compound & symmetry & system & method & remark & result \\
\hline
Ni5 O8 & No. 12 & - & r2SCAN meta-GGA & not the ground state & a 9.164 Å; lattice constant b 5.578 Å; c-axis lattice parameter 4.770 Å \\
Te1 V3 & No. 223 & - & r2SCAN meta-GGA & - & a 4.887 Å; calculated density 7.979 g/cc; mean nearest-neighbour distance 2.516 Å; average bond length from Te to its 12 closest atoms 2.732 Å \\
SnW2MoS8 & P-6m2 & Nb substituting for Mo, 1 in 4 & r2SCAN+D3(BJ) & - & a 3.282 Å; c-axis lattice parameter 24.49 Å; mean distance between the dopant and its 6 nearest neighbours 2.456 Å; lattice volume change on a per-atom basis 0.150 % \\
perovskite potassium trifluorozincate & No. 221 & barium-for-potassium substitution (Ba$_{K}$), 1 out of 8 & DFT (PBEsol) & - & a 4.100 Å; mean distance between the dopant and its 12 nearest neighbours 2.812 Å; lattice volume change on a per-atom basis 3.158 % \\